MACE-MPA-0 (machine-learned potential) gives CoAgSn₂ (space group Pmn2₁, No. 31) (remark: without LO-TO splitting) a highest optical phonon frequency at Γ of 210 cm⁻¹.
MACE-MPA-0 (machine-learned potential) predicts that PbAl2SnO6 (space group I-42m) (remark: without LO-TO splitting) has a highest optical phonon frequency at Γ of 683 cm⁻¹.
GGA-PBEsol predicts that NaCl-type InTe (under an applied pressure of 1 GPa) (remark: without LO-TO splitting) has a highest optical phonon frequency at Γ of 96 cm⁻¹.
GGA-PBE predicts that Sn₂GeS₃ (space group P3̄m1, No. 164) (remark: without LO-TO splitting) has a highest optical phonon frequency at Γ of 230 cm⁻¹.
GGA-PBEsol gives an atomically thin sheet of Sb₂SeTe₂ (remark: without LO-TO splitting) a highest optical phonon frequency at Γ of 186 cm⁻¹.
MACE-MPA-0 (machine-learned potential) predicts that CuFeSn₂O₆ (space group R3, No. 146) (remark: without LO-TO splitting) has a highest optical phonon frequency at Γ of 575 cm⁻¹.
vdW-DF2 gives SnFCl (space group P4/nmm, No. 129) (remark: without LO-TO splitting) a highest optical phonon frequency at Γ of 279 cm⁻¹.
r²SCAN predicts that YGa2 (space group P6/mmm) (remark: without LO-TO splitting) has a highest optical phonon frequency at Γ of 279 cm⁻¹.